CaO by the study of doping limits (r2SCAN, against HSE06's band edges) -> p-type doping limit above the valence-band top -0.06 eV, n-type doping limit below the conduction-band bottom -0.31 eV
Ba2CrS4 (#62), element: Cr by r2SCAN+U+V -> mean U by linear response in r2SCAN 5.73 eV, mean V to the ligands by linear response in r2SCAN 0.81 eV
SrO2 (C2/c) by r²SCAN -> density 4.42 g/cm³, energy above competing phases 6 meV/atom, cohesive energy 4.58 eV/atom; vs measured: SrO2 (tetragonal, I4/mmm): density = 4.78 g/cm³ (298 K)
Zn8Sc3Ti10Ta3O40 (#6) by r²SCAN -> density 5.05 g/cm³, energy above competing phases 41 meV/atom, cohesive energy 6.17 eV/atom
Ta4CdC2 (#194) by r²SCAN -> formation energy -0.50 eV per atom
Sr2MgAlB3O9 (#176) by r²SCAN -> shear modulus 70 GPa, Young's modulus 179 GPa
LiSiO(OH)3 (#7) by HSE -> calculated least direct gap 7.23 eV
NaLiCa2Lu2Si2O8F4 (#142) by PBE0 -> magnetic moment 0.00 μB per atom
Ga3Al2O6(AsO4) (#31), (010) surface plane by band alignment in G0W0 (on r2SCAN's bands) -> ionisation energy by G0W0 10.76 eV, electron affinity by G0W0 at the most stable face 4.48 eV
GeS(20-21) surface (#186) by r2SCAN+rVV10 (remark: may be polar) -> surface energy 0.30 J/m²
AgAsSe (Pnma) by r2SCAN+rVV10 -> magnetic moment 0.00 μB per atom
CoScO3 (#73) by r²SCAN -> formation energy -2.42 eV per atom
In32Sn7SeS32 (R3) by HSEsol -> calculated band gap 0.87 eV
Cu3Ga5As2Te6(211) surface (#217) by r2SCAN+rVV10 (remark: may be polar) -> surface energy 0.74 J/m²
MnFe3Al4 (#123) by r²SCAN -> shear modulus 72 GPa, Young's modulus 181 GPa
K4Bi2Si2O7(CO3)2(0001) surface (#166), against: Si by band alignment (HSE06, as a correction to r2SCAN+rVV10) (remark: the crystal distorts in a learned potential) -> barrier for electrons from silicon by HSE06 at the most stable face 3.79 eV, barrier for holes from silicon by HSE06 at the most stable face 0.19 eV, limiting barrier from silicon by HSE06 0.19 eV
NiAs-type MgS (P63/mmc) by HSEsol -> calculated least direct gap 4.75 eV, density 2.70 g/cm³, energy above competing phases 29 meV/atom; vs measured: MgS (Fm-3m): density = 2.68 g/cm³ (pycnometry)
PaSc5C5 (#8) by r²SCAN -> formation energy -0.61 eV per atom
Li7AlNb2O10 (P-1), (-212) surface by r²SCAN -> surface energy 0.94 J/m²
Mn2Fe5AuN7 (#160) by r²SCAN -> formation energy -0.17 eV per atom
CuBe2GaTe4 (I-4), interstitial H by r2SCAN+rVV10, against HSE06's band edges -> defect's donor level, below the conduction-band bottom 0.86 eV, defect's acceptor level, above the valence-band top 0.75 eV, defect's deepest level, from the nearer band edge 0.75 eV, formation energy of interstitial H⁺ at the valence-band top 1.35 eV
Sn7Nb12O44 (P-1) by r²SCAN -> bulk modulus 138 GPa
Ni7Zn4Te2 (P4mm) by r²SCAN -> density 8.63 g/cm³, energy above competing phases 68 meV/atom, cohesive energy 3.48 eV/atom, states at Fermi level 0.49 per eV per atom
AgScHfSe2S2(210) surface (#91) by r²SCAN -> surface energy 0.66 J/m²
MgZn3O4 (#186) by DD-r2SCANH with spin-orbit coupling -> excess of the least direct gap over the band gap by DD-r2SCANH 0.00 eV
Sr7Sn23Sb2O32 (#1), no spin by HSE -> volume 19.0 Å³ per atom
Mg2NiPt9 (P4/mmm) by r²SCAN -> magnetic moment 0.00 μB per atom
MgNiPt4Zn4(211) surface (#83), slab: large by r²SCAN -> adsorption energy of H by r2SCAN -0.58 eV, adsorption energy of S by r2SCAN -1.60 eV, adsorption energy of H less that of S by r2SCAN 1.02 eV
Mg7Zn10As2Te14 (Fmm2) by r²SCAN -> volume 29.2 Å³ per atom
MnPd4 (I4/m) by r²SCAN -> mean energy of a set of vacancies 1.39 eV
Tl31Ga(P2O7)8 (#143), no spin by r²SCAN -> calculated band gap 2.30 eV
LiAl7O2N6 (Pbam) by HSE -> calculated band gap 5.46 eV